Computed values

crystal  case  theory  remark  W Bader charge (ground state) [e]  W Bader charge (core-hole state, incl. hole charge) [e]  range of initial-state W 4f7/2 core-level shifts among like atoms (max − min) [eV]
W(110) (clean surface)  surface W atom (bonded to 10 W, and to O and C of the adsorbate; 0.1 Å above the adsorbate-free surface's top heavy atom; one of 2 alike) beside reacted CO2 (split into CO (on W) and O (on W)), at a coverage of 0.88/nm²  r2SCAN on r2SCAN+rVV10 geometries  other products may be lower  0.39  -0.17  0.29